Computed values

Calculations on the band of the bend of SH bonded to Ge (4 modes per cell) on Ge(100)-(2×1) with 0.5 ML SH and 0.5 ML H (one of each on every dimer, SH all on one side of the row) (1.3 nm² per periodic cell) with rev-vdW-DF2 (remark: not checked against measurements) yield an IIR per cell (E ⊥ surface) of 1.8 km/mol. With r²SCAN+rVV10, we obtain for polar orthorhombic (Pca21) HfO2 ((111) layer biaxially strained by -2%) a volume per cation site of 32.32 Å³, a mean polar displacement of the anions from their fluorite sites of 0.299 angstrom and a mean in-plane stress (tensile positive) of -9.1 GPa.